Simulation summary

Al2BP3 (#20), C2 configuration by DFT-PBEsol -> formation energy -0.40 eV/atom